First-principles data

formula	system	functional	remark	H–Si stretching force constant for the 2 nearest Si neighbors [eV/Å²]	k_stretch(H–Si) for the 3rd–8th nearest Si [eV/Å²]
Si	H interstitial (H_{i}), charge state +1	r²SCAN	rough, as an atom is too loosely held to be harmonic	6.5	0.6